{"formula": "am-InGaZnO4", "case": "In atom (bonded to 5 O; 3.48 Å from the defect) at interstitial H (charge -1; as H on metal; nearest metals Zn at 1.6 Å, Zn at 1.7 Å, Ga at 2.5 Å, Ga at 2.8 Å and In at 3.5 Å)", "xc": "r2SCAN", "remark": "not checked against measurements; a learned potential made the glass; usually not the lowest form at this charge; includes a lasting rearrangement of the glass; without the cell's charged background, about 0.2 eV higher per unit of positive charge; with the core hole its sign may differ", "In 1s BE shift (initial state only) vs. mean In BE of the defect-free film [eV]": 0.49, "initial-state In 1s core-level binding energy shift relative to the same atom in the defect-free structure [eV]": 0.00}
{"formula": "amorphous In2O3", "case": "In atom (bonded to 5 O; to 4 O without the defect; 2.64 Å from the defect) at interstitial H (charge -1; as a hydroxyl; nearest metals In at 2.6 Å, In at 2.7 Å, In at 2.8 Å, In at 2.8 Å and In at 3.1 Å)", "xc": "r2SCAN", "remark": "not checked against measurements; a learned potential made the glass; it may ionize in a larger cell; metals trap two of the electrons, and in HSE06 such forms are almost never as stable as charge +1; includes a lasting rearrangement of the glass; without the cell's charged background, about 0.2 eV higher per unit of positive charge; with the core hole its sign may differ", "In 1s BE shift (initial state only) vs. mean In BE of the defect-free film [eV]": 0.02, "initial-state In 1s core-level binding energy shift relative to the same atom in the defect-free structure [eV]": -0.32}